DFT results

rhombohedral TmKSe₂ (R3̄m) was studied in r²SCAN+rVV10, where its electron effective mass equals 0.50 mₑ. Within r²SCAN+rVV10, Cs3RbTe2 (P-4m2) is found to have an electron effective mass of 0.33 mₑ.